Computed values

crystal & functional & remark & Δ_rH(298 K) [eV] \\
\hline
Ru(PF3)5 (g) + 15 HCOOH (g) = Ru (s) + 15 CO2 (g) + 5 PH3 (g) + 15 HF (g) & CCSD(T) with measured sublimation enthalpies & - & 7.10 \\
reaction MoHCp(CO)3(g) + 5 H2O(g) → Mo(s) + 8 CO(g) + 8 H2(g) & ωB97M-V with measured sublimation enthalpies & this method missed its lab check & 6.63 \\